According to r2SCAN on HSE06 geometries, Ag on Ge's site in rutile GeO2 in P42/mnm (charge -1, spin 1, about D2h symmetry, nucleus: Ge with 6 O at 1.84 to 1.92 Å, 3.44 Å from the atom with the most spin, mean of 4 alike) has a germanium-73 quadrupole coupling constant (QCC) of 10.4 MHz and a Voronoi spin population of the atom of 0.001 electrons.